a slab of hexagonal wurtzite Zn$_{0.67}$Mg$_{0.33}$O(0001) in contact on both sides with the (0001) surface of short-circuited rhenium electrodes (film thickness 8 cation layers, ordered zigzag chains of the minor cation, hcp Re constrained to the film's in-plane lattice, one domain) was studied in r2SCAN+rVV10 (remark: not checked against measurements), where its principal strain ε$_{min}$ of the electrode constrained to the film lattice (negative if compressive) equals 1.7 % and its maximum principal strain of the electrode matched to the film (tensile positive) equals 1.8 %.

Within r2SCAN+rVV10, the Ag(001)/w-AlN(0001)/Ag(001) capacitor in short circuit (ferroelectric: 8 cation layers, single domain, electrodes: FCC Ag strained to the ferroelectric, interfaces: abrupt) (remark: not checked against measurements) is found to have a principal strain ε$_{min}$ of the electrode constrained to the film lattice (negative if compressive) of -7.0 % and a maximum principal strain of the electrode matched to the film (tensile positive) of -6.1 %.